| compound | space group | system | functional | remark | result |
|---|---|---|---|---|---|
| monoclinic O2Zr | P21/c | N_O, O sublattice position coordinated by 3 Zr atoms, mean separation 2.09 Å, total spin magnetization 1 μB (charge state +4), 0 μB (charge state +3), metastable state of the +3 defect | r²SCAN | it has rearranged away from the named sites; one charge is never the lowest (negative U); such energies were too low in their lab check | Eem for electron capture at q = +4 (vertical, if radiative) 1.49 eV |
| 4H-CSi | - | O_i–V_Si, h configuration on the Si sublattice, M(q = 0) = 0 μ_B, M(q = -1) = 1 μ_B | HSE06 | the same atoms are lower as another defect; the spin is unsure; may be a broken-symmetry spin state; such energies were too low in their lab check | Eem for electron capture at q = 0 (vertical, if radiative) 0.74 eV; vertical defect-to-conduction-band transition energy, initial charge -1 1.69 eV; vertical emission energy for radiative capture of a hole by the defect in charge state -1 1.45 eV; vertical photoionization energy for hole emission from charge state 0 2.40 eV |